Computed values

According to r2SCAN, the (110) PdRuSc2 surface (space group P4/mmm) (t_film = 9.1 Å) has a density of electronic states g(E) within roughly 0.2 eV on either side of the Fermi level of 0.621 states/eV per atom.

At the PBEsol level, a neutral fluorine vacancy in OsKF6 (space group R-3) (24-atom simulation cell) shows a net magnetic moment of the simulation cell (spin only) of 7.998 Bohr magnetons and a maximum local spin moment of 2.145 Bohr magnetons.

At the HSE06 level, Pb substituting for Si (8-fold site) in Nb5Si4 (space group P63/mcm) (1 in 16) shows a substitutional energy of 4.39 eV.

According to HSE06, a neutral ruthenium vacancy in Ru3Sc3Ge2Si (space group P-62m) (27-atom supercell, elemental reference states) (remark: doubtful: it includes the strain energy of another functional's geometry) has a formation energy of 3.10 eV.

According to vdW-DF-cx, RbNaCdTeSe (space group Ama2) has a volume per atom of 32.9 Å³ per atom.

According to PBEsol, Fe2Co4InGa (space group P4/mmm) has a density of electronic states g(E) within roughly 0.4 eV on either side of the Fermi level of 0.576 states/eV per atom, a spin polarization near the Fermi level of -21.85 %, a maximum local spin moment of 2.837 Bohr magnetons and a mixing energy relative to FeCo2Ga and FeCo2In in the Fm-3m structure of 8.242 meV atom⁻¹.

At the PBEsol level, a (001) film of Ta2Pt4Ni3 (about 8 Å thick (on the ordered crystal's own axes), with Ru for the outermost Ni) shows a density of electronic states g(E) within roughly 0.2 eV on either side of the Fermi level of 1.243 states/eV per atom.

At the HISS level, a neutral Mo interstitial in MoO2Cl2 (space group Cc) (30-atom cell) (remark: doubtful: the result may have an error that comes from the set-up or the analysis) shows a maximum local spin moment of 2.036 Bohr magnetons.